First-principles data

When NaRbH<sub>2</sub>O<sub>2</sub> (Pm, No. 6) (+2% biaxial strain in the (001) plane) is calculated with GW (G0W0@PBE), the calculated band-gap energy is 5.22 eV.